DFT results

## the gas-phase ion-pair formation e⁻ + GeCl3(OSiH3) → GeCl3⁻ + SiH3O⁺ (rearranged) + e⁻
B2GP-PLYP-D3(BJ)//ωB97X-D3(BJ) results
remark: not checked against measurements
reaction threshold energy from thermochemistry at 0 K: 6.74 eV

## β-Si3N4 (space group P63/m), Hf on Si's site, charge 0, atom: N with 2 Si at 1.71 Å and 1 Hf at 2.00 Å, 2.0 Å from the defect
PBEsol ΔSCF on r²SCAN geometries results
remark: such values missed their lab check
nitrogen 1s core-electron binding energy minus its value at the same site in the defect-free lattice: -0.53 eV
N 1s BE shift referenced to the mean over N sites in the pristine host: -0.43 eV

## amorphous 1:1:2 indium-gallium-zinc oxide, O atom (bonded to 1 In and 2 Ga; 3.28 Å from the defect) at an O vacancy (charge +2; the missing O was bonded to 1 In, 1 Ga and 2 Zn; nearest metals Zn at 2.4 Å, In at 2.5 Å, Zn at 2.7 Å, Zn at 2.9 Å and Ga at 3.0 Å)
r2SCAN results
remark: not checked against measurements; a learned potential made the glass; includes a lasting rearrangement of the glass; without the cell's charged background, about 0.2 eV higher per unit of positive charge; with the core hole its sign may differ
initial-state O 1s core-level binding energy shift relative to the O average in the defect-free film: 1.00 eV
defect-induced initial-state shift in the O 1s binding energy of the same atom: 0.21 eV

## a proton bound to O at the 180° domain wall on (100) in tetragonal BaTiO3, with a and b clamped to SrTiO3, charge +1, defect at (0, 0.5, 0.5) of the non-polar parent's cell, one defect per 65 Å² of wall, wall moving held flat
r²SCAN on r²SCAN+rVV10 geometries results
remark: not checked against measurements; uncorrected for its images' field, which can attract the wall
domain-wall step barrier through the defect, easier direction: 0.311 eV
energy barrier for the DW to step through the point defect, hard direction of motion: 0.323 eV
overall DW propagation barrier across the defect site (easier direction): 0.324 eV
overall DW propagation barrier across the defect site (harder direction): 0.327 eV

## a-HfO2 with an OH site density of 6.7 sites/nm², reaction CH3O3S* + H2O → MeSO3H + OH* at a full inhibitor layer of methanesulfonic acid (bound by MeSO3H + OH* → CH3SO3* + H2O; 4.2 per nm²), surface cell area 1.19 nm²
r²SCAN+rVV10 results
remark: one patch of a glass that a learned potential made
lower bound on the imaginary frequency of the transition state: 503 cm⁻¹
zero-point energy correction to the transition-state energy relative to the separated reactants: 0.07 eV

## MoBr4 + AlCl3 → MoBr3Cl + AlBrCl2 (gas-phase ligand exchange)
PW6B95-D3(BJ)//ωB97X-D3(BJ) results
remark: not checked against measurements
heat of reaction ΔH at 298 K: 9.5 kJ/mol

## crystalline silicon (Fd-3m) with 3.9×10²⁰ cm⁻³ of antimony impurities occupying 0.781% of the lattice sites, non-SOC calculation, ordered array of neutral impurities, host at its undoped r2SCAN lattice constants
LAK on r²SCAN geometries results
remark: not checked against measurements
VBM energy of the doped crystal relative to the pristine VBM, after alignment at the host cores: -0.021 eV
remaining spectral weight at the top of the valence band: 100 %
Sb share of the VB edge: 1.3 %
doping-induced conduction band edge shift (aligned at the host cores): -0.036 eV
unfolded spectral weight of the conduction band minimum: 99 %
Sb contribution to the conduction band minimum: 3.0 %

## gas-phase dissociative ionization e⁻ + TeH(OSiMe3) → TeH⁺ + OSiMe3 + 2 e⁻
r²SCAN-D4//ωB97X-D3(BJ) results
remark: not checked against measurements
reaction threshold energy from thermochemistry at 0 K: 11.51 eV

## As1 Ga1, Cr on the Ga site, charge state -1, 4 unpaired electrons
r²SCAN + T-matrix results
remark: not checked against measurements; the defect's scattering is probably a little low; a weak resonance can come from the cell's size; leaves out scattering by the defect's spin or reorientation; rough, as its electronic state depends on the k-points; sensitive to a small gap between the defect's levels
frequency of resonant phonon scattering: 0.94 THz

## isolated Tc⁰–Hf⁰ atom pair, lowest electronic state found, unrestricted calculation
scalar-relativistic r²SCAN results
number of unpaired electrons (nα − nβ) at r = 0.35 Å: 1
number of unpaired electrons (nα − nβ) at r = 0.4 Å: 3
number of unpaired electrons (nα − nβ) at r = 0.45 Å: 1
number of unpaired electrons (nα − nβ) at r = 0.5 Å: 1
number of unpaired electrons (nα − nβ) at r = 0.6 Å: 1
number of unpaired electrons (nα − nβ) at r = 0.7 Å: 1

## gaseous Sn(vinyl)4, name: tetravinyltin
ωB97M-V//ωB97X-D3(BJ) results
remark: the ion is at best metastable
Sn 5p character of the added electron's orbital in the geometry-optimised anion: 34 %
C 2p character of the added electron's orbital in the geometry-optimised anion: 33 %
Sn 5s character of the added electron's orbital in the geometry-optimised anion: 13 %
C 2s character of the added electron's orbital in the geometry-optimised anion: 10 %
weight of the relaxed anion's excess-electron orbital outside the span of the occupied free-atom shells: 6 %
excess-electron orbital RMS radius (optimised anion): 2.4 angstrom

## CCHCH(O)CC* on Ru(10-15)
rev-vdW-DF2 results
shortest C-Ru distance (adsorbate C, surface Ru): 2.02 angstrom
shortest O-Ru distance (adsorbate O, surface Ru): 2.08 angstrom
largest C-C bond length inside the adsorbate: 1.53 angstrom
max. C-H bond length (adsorbate): 1.11 angstrom
length of the C–O bond in the adsorbed state: 1.48 angstrom

## amorphous gallium zinc oxide with an atomic Ga:Zn ratio of 1:1, O atom (bonded to 1 Ga and 2 Zn; 2.96 Å from the defect) at an O vacancy (charge 0; the missing O was bonded to 2 Ga and 2 Zn; nearest metals Zn at 1.7 Å, Ga at 1.8 Å, Ga at 1.8 Å, Zn at 2.6 Å and Zn at 3.1 Å)
r2SCAN results
remark: not checked against measurements; a learned potential made the glass; with the core hole its sign may differ
initial-state O 1s core-level binding energy shift relative to the O average in the defect-free film: -0.13 eV
defect-induced initial-state shift in the O 1s binding energy of the same atom: 0.09 eV

## first intermediate in the aqueous cleavage of the Si-N bond of Si(NH2)2F-NHSiH3 (a cluster model of silicon nitride) by F⁻, 3 further explicit waters, etchant at 1 mol/L, associative path; at this point: adduct
B3LYP-D4/C-PCM results
Si–N(leaving group) distance: 1.745 angstrom
Si-O bond length (entering group): 1.833 angstrom
∠(new ligand–central atom–leaving group): 90 deg

## In2O3 (amorphous), O atom (bonded to 4 In at 2.05 to 2.31 Å), quenched structure 3, no defects
r2SCAN results
remark: such values missed their lab check; a learned potential made the glass
¹⁷O C_Q: 2.37 MHz
asymmetry parameter of the nuclear quadrupole interaction: 0.74

## P on Si's site with added H near the interface of SiO2 on Si(001), 3.7 Å into the Si from interface 1
r2SCAN results
remark: one site in one model; this method missed its lab check
Si-H bond distance, charge state 0: 1.479 angstrom
harmonic wavenumber of the Si-H stretching vibration for charge state 0: 2183 cm⁻¹
anharmonic Si-H stretch vibration wavenumber, q = 0: 2097 cm⁻¹
harmonic Si-D bond-stretching wavenumber, charge state q = 0: 1571 cm⁻¹
anharmonically corrected Si-D stretch wavenumber for charge state 0: 1526 cm⁻¹